First-principles data

Ca3RuN3 (space group Cmcm) by DFT (r2SCAN) => nearest neighbours (Ru–N) 1.86 Å, nearest neighbours (Ca–N) 2.35 Å
Rb2RhBr2F4 (space group I4/mmm) by DFT (r2SCAN) => nearest neighbours (Rh–F) 1.91 Å, nearest neighbours (Rh–Br) 2.48 Å, nearest neighbours (Rb–F) 3.27 Å
LaAu8Bi3 (space group R3m) by DFT (r2SCAN) => nearest neighbours (Au–Au) 2.83 Å, nearest neighbours (Au–Bi) 3.26 Å, nearest neighbours (La–Au) 3.33 Å
Ca3Ag2Br8 (space group C2/m) by r2SCAN+rVV10 => nearest neighbours (Ag–Br) 2.63 Å, nearest neighbours (Ca–Br) 2.87 Å
CsGdCdSe3 (space group Cmcm) by r2SCAN+rVV10 => nearest neighbours (Cd–Se) 2.60 Å, nearest neighbours (Gd–Se) 2.92 Å, nearest neighbours (Cs–Se) 3.60 Å
ZrAl3-type Pd3In (space group I4/mmm) by DFT (r2SCAN) => nearest neighbours (Pd–Pd) 2.79 Å, nearest neighbours (Pd–In) 2.80 Å
Ni2IrPt (space group R-3m) by DFT (r2SCAN) => nearest neighbours (Ni–Ir) 2.57 Å, nearest neighbours (Ni–Pt) 2.63 Å
Pt2NiAl (space group Cmmm) by DFT (r2SCAN) => nearest neighbours (Pt–Al) 2.63 Å, nearest neighbours (Pt–Ni) 2.63 Å
BaSrPd2Tl4 (space group Amm2) by DFT (r2SCAN) => nearest neighbours (Pd–Tl) 2.87 Å, nearest neighbours (Ba–Pd) 3.15 Å, nearest neighbours (Sr–Pd) 3.17 Å
SrRhPtGa2 (space group P4/nmm) by DFT (r2SCAN) => nearest neighbours (Rh–Ga) 2.48 Å, nearest neighbours (Pt–Ga) 2.55 Å, nearest neighbours (Sr–Rh) 3.26 Å
Rb2Pd2NpTe4 (space group C2/m) by r2SCAN+rVV10 => nearest neighbours (Pd–Te) 2.67 Å, nearest neighbours (Np–Te) 3.06 Å, nearest neighbours (Rb–Te) 3.60 Å
La2BeSiN (space group P2_1/m) by DFT (r2SCAN) => nearest neighbours (Be–N) 1.62 Å, nearest neighbours (Be–Si) 2.34 Å, nearest neighbours (La–N) 2.46 Å
C8H10N2O7S (space group P-1) by r2SCAN+rVV10 => nearest neighbours (H–O) 0.99 Å, nearest neighbours (H–N) 1.01 Å, nearest neighbours (C–H) 1.08 Å, nearest neighbours (C–O) 1.23 Å, nearest neighbours (C–C) 1.38 Å, nearest neighbours (O–S) 1.46 Å
Tl2CrCl6 (space group Fm-3m) by r2SCAN+U+rVV10 => nearest neighbours (Cr–Cl) 2.30 Å, nearest neighbours (Tl–Cl) 3.36 Å
Ba4IrAuBr2 (space group P2/m) by r2SCAN+rVV10 => nearest neighbours (Ba–Ir) 3.02 Å, nearest neighbours (Ba–Au) 3.20 Å, nearest neighbours (Ba–Br) 3.40 Å
BaPdZn3 (space group Pm-3m) by DFT (r2SCAN) => nearest neighbours (Pd–Zn) 2.45 Å, nearest neighbours (Ba–Zn) 3.46 Å
CoSc6Br10 (space group P-1) by r2SCAN+rVV10 => nearest neighbours (Co–Sc) 2.33 Å, nearest neighbours (Sc–Br) 2.61 Å
Cs3Pm2SmTe6 (space group C2/m) by r2SCAN+rVV10 => nearest neighbours (Sm–Te) 3.16 Å, nearest neighbours (Pm–Te) 3.17 Å, nearest neighbours (Cs–Te) 3.78 Å
BaPd2InAl (space group P4/nmm) by DFT (r2SCAN) => nearest neighbours (Pd–Al) 2.57 Å, nearest neighbours (Pd–In) 2.81 Å, nearest neighbours (Ba–Pd) 3.42 Å
C16H12BrMnN2O3S (space group P-1) by r2SCAN+rVV10 => nearest neighbours (Mn–Br) 2.56 Å
Cr2Te3 (space group R-3) by r2SCAN+rVV10 => nearest neighbours (Cr–Te) 2.72 Å
Cs5Sb8 (space group P21/c) by r2SCAN+rVV10 => nearest neighbours (Sb–Sb) 2.78 Å, nearest neighbours (Cs–Sb) 3.69 Å
Sr4In2Ga (space group R-3m) by DFT (r2SCAN) => nearest neighbours (Sr–In) 3.43 Å, nearest neighbours (Sr–Ga) 3.44 Å
Cs2MnInCl6 (space group R-3m) by r2SCAN+U+rVV10 => nearest neighbours (Mn–Cl) 2.40 Å, nearest neighbours (In–Cl) 2.55 Å, nearest neighbours (Cs–Cl) 3.53 Å
Pd6GeBi (space group P4/mmm) by DFT (r2SCAN) => nearest neighbours (Pd–Ge) 2.72 Å, nearest neighbours (Pd–Pd) 2.72 Å, nearest neighbours (Pd–Bi) 2.85 Å
HfAgIn (space group Pmmn) by DFT (r2SCAN) => nearest neighbours (Ag–In) 2.78 Å, nearest neighbours (Hf–In) 2.98 Å
NaAg2ZnF6 (space group P2_1/c) by DFT (r2SCAN) => nearest neighbours (Zn–F) 1.99 Å, nearest neighbours (Na–F) 2.21 Å, nearest neighbours (Ag–F) 2.23 Å
C26H24CoN10O4S4 (space group P-1) by r2SCAN+rVV10 => nearest neighbours (O–H) 0.97 Å, nearest neighbours (C–H) 1.08 Å, nearest neighbours (C–N) 1.18 Å, nearest neighbours (C–C) 1.38 Å, nearest neighbours (C–S) 1.63 Å, nearest neighbours (Co–N) 2.03 Å
ordered Mg7In0.5Al0.5 (space group P4/mmm) by DFT (r2SCAN) => nearest neighbours (Mg–Al) 3.09 Å, nearest neighbours (Mg–Mg) 3.11 Å, nearest neighbours (Mg–In) 3.13 Å
Ni3GaSn5 (space group C2/m) by DFT (r2SCAN) => nearest neighbours (Ni–Ga) 2.41 Å, nearest neighbours (Ni–Sn) 2.46 Å
MnTa2Se2S4 (space group Cc) by r2SCAN+rVV10 => nearest neighbours (Mn–Se) 2.44 Å, nearest neighbours (Ta–S) 2.47 Å
Ir2CuSn4 (space group R-3m) by DFT (r2SCAN) => nearest neighbours (Ir–Cu) 2.60 Å, nearest neighbours (Ir–Sn) 2.67 Å